Calculated properties

Task: estimate the r2SCAN meta-GGA result for the (110) surface of galena (PbS) (space group Fm-3m) (10.4 Å film).
Answer: conduction band minimum below the vacuum level 4.19 eV
As measured, PbS (Fm-3m) has an electron affinity of 4.6 eV (300 K).

Task: estimate the r2SCAN meta-GGA result for the (100) surface of InAlSb2 (space group P-4m2) (11.2 Å film).
Answer: conduction band minimum below the vacuum level 4.04 eV

Task: estimate the TASK result for Te substituting for Br in a sheet of Sr2SeBr2 (1 in 14).
Answer: conduction band minimum below the vacuum level 5.33 eV

Q: What does TASK give for SnN2 (001) (space group No. 205) (film thickness 12.7 Å)?
A: The conduction band minimum below the vacuum level is 3.02 eV.

Task: estimate the DFT-LDA result for the (11-20) surface of Ba4N2HBr (space group R-3m) (10.0 Å film).
Answer: conduction band minimum below the vacuum level 0.84 eV

Q: What does r2SCAN meta-GGA give for HgCd2S2Se (010) (space group No. 44) (film thickness 8.4 Å)?
A: The conduction band minimum below the vacuum level is 4.47 eV.

Q: What does HSEsol give for AlGaIn2Se6 (110) (space group No. 15) (film thickness 8.7 Å)?
A: The conduction band minimum below the vacuum level is 4.26 eV.

Task: estimate the GGA-PBEsol result for the (11-20) surface of KLiPdCl6 (space group P312) (6.3 Å film).
Answer: conduction band minimum below the vacuum level 5.26 eV

Task: estimate the r2SCAN meta-GGA result for ordered CdS0.4Se0.6 (100) (space group No. 44) (film thickness 8.5 Å).
Answer: conduction band minimum below the vacuum level 4.20 eV

Q: What does optPBE-vdW give for Zn2MgN2 (10-11) (space group No. 164) (film thickness 12.8 Å)?
A: The conduction band minimum below the vacuum level is 3.72 eV.

Task: estimate the GGA-PBEsol result for Zn3Be2SSe4 (010) (space group No. 8) (film thickness 5.7 Å).
Answer: conduction band minimum below the vacuum level 3.96 eV

Task: estimate the HSE06 hybrid DFT result for Sn2CdMgK4 (11-20) (space group No. 187) (film thickness 10.4 Å).
Answer: conduction band minimum below the vacuum level 2.52 eV

Task: estimate the WC result for ZnHgMg2S4 (100) (space group No. 121) (film thickness 11.3 Å).
Answer: conduction band minimum below the vacuum level 3.32 eV

Q: What does r2SCAN+rVV10 give for a sheet of Li2ReBr6 (space group P-31m) (1 layer) (remark: not the ground state)?
A: The conduction band minimum below the vacuum level is 4.97 eV.

Task: estimate the DFT-LDA result for a 2D sheet of SnP2O6F2 (space group No. 147) (1-layer).
Answer: conduction band minimum below the vacuum level 4.14 eV

Q: What does r2SCAN meta-GGA give for RhAsS (001) (space group No. 198) (film thickness 8.6 Å)?
A: The conduction band minimum below the vacuum level is 4.86 eV.

Q: What does GGA-PBEsol give for the (010) surface of CdHg2Zn2Se5 (space group Imm2) (6.3 Å film)?
A: The conduction band minimum below the vacuum level is 4.34 eV.

Q: What does r2SCAN meta-GGA give for the (11-20) surface of ScPo (space group P63/mmc) (8.0 Å film)?
A: The conduction band minimum below the vacuum level is 3.45 eV.

Q: What does optPBE-vdW give for a (11-20) slab of ordered Mg0.25Zn0.75Te (~11 Å thick)?
A: The conduction band minimum below the vacuum level is 3.54 eV.

Task: estimate the HLE17 result for Cd2MgSSe2 (010) (space group No. 44) (film thickness 12.6 Å).
Answer: conduction band minimum below the vacuum level 4.96 eV

Q: What does HSE06 hybrid DFT give for a (001)-oriented surface of lanthanum scandate (LaScO3) (space group No. 11) (film thickness 6.4 Å)?
A: The conduction band minimum below the vacuum level is 1.50 eV.

Q: What does GGA-PBEsol give for the (010) surface of In2HfSiO7 (space group Cm) (8.8 Å film)?
A: The conduction band minimum below the vacuum level is 4.27 eV.

Q: What does HSE06 hybrid DFT give for the (11-20) surface of InAl2PSb2 (space group P3m1) (4.3 Å film)?
A: The conduction band minimum below the vacuum level is 3.46 eV.

Q: What does rVV10 give for a 2D sheet of ZrSSe (space group No. 10) (thickness of 4 layers)?
A: The conduction band minimum below the vacuum level is 5.51 eV.

Task: estimate the HSE06 hybrid DFT result for the (010) surface of In4NP2As (space group Cm) (6.0 Å film).
Answer: conduction band minimum below the vacuum level 4.17 eV

Task: estimate the HSE12s result for a 2D sheet of PtSn2S6 (space group No. 12) (thickness of 2 layers).
Answer: conduction band minimum below the vacuum level 4.65 eV

Task: estimate the r2SCAN meta-GGA result for ZnHg2STe2 (11-20) (space group No. 156) (film thickness 6.5 Å).
Answer: conduction band minimum below the vacuum level 4.23 eV

Q: What does HSE06 hybrid DFT give for the (100) surface of Mg2Cd3Se2Te3 (space group Imm2) (6.7 Å film) (remark: doubtful: the cells may differ in a second way, such as a distortion that only some of them made, so their differences needn't come from the stated change)?
A: The conduction band minimum below the vacuum level is 3.58 eV.

Q: What does rVV10+SOC give for a (10-11)-oriented surface of hexalithium uranate (Li6UO6) (space group No. 166) (film thickness 5.2 Å)?
A: The conduction band minimum below the vacuum level is 2.59 eV.

Q: What does HSEsol give for CdCa2As2 (100) (space group No. 36) (film thickness 8.6 Å)?
A: The conduction band minimum below the vacuum level is 3.30 eV.

Q: What does TASK give for CrCa2N3 (100) (space group No. 2) (film thickness 9.4 Å)?
A: The conduction band minimum below the vacuum level is 1.05 eV.

Task: estimate the N12-SX result for a (001)-oriented surface of potassium cyanide (KCN) (space group No. 59) (film thickness 5.3 Å).
Answer: conduction band minimum below the vacuum level 0.80 eV